Calculated properties

crystal; space group; functional; effective density of valence states at 300 K [per cm³]; distance to the next valence band of its spin [eV]; distance to the valence top of the other spin [eV]
LiInWF6; C2/c; r2SCAN+U; 6.2e+20; 0.00; 0.82
BaFe2Si2O7; P21/c; r2SCAN+U; 5.5e+20; 0.00; 0.07
Tl4CaPu3O12; Im-3m; r²SCAN; 4.1e+19; 0.22; 0.78
NaNpSe2; R-3m; r2SCAN+rVV10; 1.8e+19; 0.20; 1.85